Simulation summary

| formula | symmetry | case | functional | remark | result |
|---|---|---|---|---|---|
| tantalum nitride (Ta4N3) | I4/mmm, #139 | Cu_N center, an ordered alloy, the lowest of the inequivalent sites | PBEsol on r²SCAN geometries | not checked against measurements | solution energy of Cu relative to bulk Cu and N2 5.90 eV |
| amorphous In-Ga-Zn oxide (In:Ga:Zn = 2:1:1) | - | O atom (bonded to 2 In and 2 Zn; 2.61 Å from the defect) at an O vacancy holding two H (charge 0; as two H on metals; the missing O was bonded to 1 In, 1 Ga and 2 Zn; nearest metals In at 1.9 Å, Ga at 2.0 Å, Zn at 2.1 Å, Zn at 2.2 Å and Zn at 3.6 Å) | r2SCAN meta-GGA | not checked against measurements; a learned potential made the glass; with the core hole its sign may differ | initial-state O 1s binding energy relative to the average for oxygen in the defect-free film -0.30 eV; initial-state oxygen 1s core-electron binding energy minus that of the same atom without the defect -0.11 eV |
| HfO2(-111) (monoclinic, clean surface) | - | ordered monolayer of the carboxylic acid C13H26O2 (R-COOH → RCOO* + H*, R = dodecyl, H* on a surface anion), 2.29 molecules per nm², 1 per cell | rev-vdW-DF2 | this kind of calculation missed its lab check; such tilts were far too large | polar angle of the tail axis measured from the substrate normal 67 degrees |
| fluorinated wurtzite ZnO(0001) surface with 5.6 bridging F atoms per nm², following uptake of 1.8 HF molecules per nm² | - | 1.08 nm² cell | r²SCAN+rVV10 | a rebuilt layer, which a real surface needn't reach; from a provisional projection; the polar slab has an unscreened field | bond-averaged F–Zn ICOHP for added F with 3-fold Zn coordination and at least one bonded Zn more than 0.6 Å above it -1.03 eV; average ICOBI(F–Zn) (added F bound to 3 Zn, one or more of which sit over 0.6 Å above it) 0.10 |
| gaseous ZrHCl2 | - | name: dichlorohydridozirconium | r²SCAN-D4//ωB97X-D3(BJ) | not checked against measurements | vertical ionization energy 7.97 eV; IP_ad 7.58 eV; vertical electron affinity (VEA) 1.13 eV |
| indium gallium zinc oxide (InGaZnO4) | P2/m, #10 | N_O–N_O complex, Ga and Zn ordered in rows, charge +2, C1 symmetry, atom: one of the defect's two N, with 1 N, 1 Zn and 1 In as neighbours | r2SCAN meta-GGA | the ground state's spin is unsure | Einstein wavenumber ν̃_E in the stiffest direction with the remaining atoms held fixed 963 1/cm; Einstein-oscillator wavenumber ν̃_E for one atom vibrating along its second-stiffest axis in an otherwise rigid lattice 507 1/cm; Einstein-oscillator wavenumber ν̃_E for one atom vibrating along its axis of smallest force constant in an otherwise rigid lattice 260 1/cm |
| H loss from (CH3)3CNH2* to give (CH3)3CNH* and H* on the Si-terminated (10-11) facet of hexagonal-phase MoSi2 | - | - | optB88-vdW//rev-vdW-DF2 | not checked against measurements | surface reaction energy ΔE, each adsorbate in its own cell -0.58 eV |
| gaseous Hf(EtCp)(NMe2)3 | - | name: tris(dimethylamido)(ethylcyclopentadienyl)hafnium | ωB97M-V without VV10//ωB97X-D3(BJ) | not checked against measurements | orientationally averaged static electronic polarizability 32.7 Å³ |
| bare W(110) surface | - | HfCl4 adsorbed on a full inhibitor layer of p-toluidine (bound by toluidine → C7H8N* + ½ H2; 2.0 per nm²), 1.48 nm² cell | r²SCAN+rVV10 | - | smallest separation between an Cl atom of the molecule and an H atom of an inhibitor 2.29 Å; smallest separation between an Hf atom of the molecule and an C atom of an inhibitor 2.28 Å; vertical distance of the precursor's Hf above the undisturbed layer's highest heavy atom 2.0 Å; Bader net charge of the adsorbate -0.32 e |
| amorphous TiO2 film surface with an areal OH density of 4.1/nm² | - | reaction [C4H10O3P]H* + HfCl4 → [C4H10O3P]HfCl3* + HCl at a full inhibitor layer of butylphosphonic acid (bound by BuPO3H2 + OH* → PC4H10O3* + H2O; 3.4 per nm²), less one molecule per cell,, 1.46 nm² cell | ωB97M-V//r²SCAN+rVV10 | not checked against measurements; one patch of a glass that a learned potential made; the reference layer relaxed to a lower form; the separated products may be too high | ΔE_rxn (separated reactants → separated products) -1.00 eV |
| amorphous indium gallium zinc oxide with an atomic ratio of In:Ga:Zn = 4:2:3 | - | Zn atom (neighbours O at 1.92, 1.94 and 1.96 Å; H at 1.70 Å; nearest metal Ga at 2.95 Å; 1.7 Å from the defect) at an O vacancy holding one H (charge -1; as H on metal; the missing O was bonded to 2 In and 1 Zn; nearest metals In at 1.7 Å, In at 2.1 Å, Zn at 2.1 Å, In at 3.4 Å and In at 3.5 Å) | LAK on r²SCAN geometries | such values missed their lab check; a learned potential made the glass; metals trap two of the electrons, and in HSE06 such forms are almost never as stable as charge +1 | ⁶⁷Zn quadrupole coupling constant (C_Q) 24.8 MHz; asymmetry parameter of the nuclear quadrupole interaction 0.67 |
| As-doped 4H-SiC (P6₃mc, 1.56% of Si sites substituted, 7.6×10²⁰ cm⁻³) | - | periodic array of neutral dopants, site beside 4 C (quasi-cubic), at the undoped r2SCAN lattice, site symmetry 3m, no spin-orbit coupling | r2SCAN meta-GGA | the same calculation in HSE06 missed its lab check; another form is close in energy, and other methods may prefer it | m*_opt ∥ c (undoped host, rigid bands, same n) 0.556 m_e; in-plane (⊥ c) electron optical mass for the rigid-band host at equal carrier concentration 0.375 m_e |
| 2H-MoSe2:As (P63/mmc, 6.25% Se-site substitution, [As] = 2.0×10²¹ cm⁻³) | - | bulk layered crystal, periodic array of neutral dopants, at the undoped r2SCAN+rVV10 lattice, no spin-orbit coupling | HSE06 on r²SCAN+rVV10 geometries | this method missed its lab check; the sampled k-points may miss some valleys | optical effective mass of the undoped host with the same number of holes in a jellium background 0.940 m_e; unscreened plasma energy E_p of the host crystal with the same hole density compensated by jellium instead of dopant ions 1.72 eV |
| hydrogen atom adsorbed on the clean (100) facet of MgO | - | coverage 0.71 per nm² | rev-vdW-DF2//r²SCAN+rVV10 | not checked against measurements | electronic adsorption energy ΔE_ads, exothermic negative -0.86 eV; energy of adsorption from half an isolated H2 molecule 1.57 eV |
| tetragonal (P42/nmc) Hf0.5Zr0.5O2 with Se on 3.12% of the anion sites | - | stress-free, one quasi-random Hf16Zr16O62Se2 cell | r²SCAN+rVV10 | the tetragonal cell is distorted, and is tetragonal only on average | unit-cell volume per cation site 34.72 Å³ |
| formation of H⁺ and ZrH2Cl by cleavage of the rearranged molecular ion ZrH3Cl⁺ in the gas phase | - | - | ωB97M-V//ωB97X-D3(BJ) | not checked against measurements; a structure keeps a stray imaginary mode | energy of dissociation at 0 K 8.20 eV |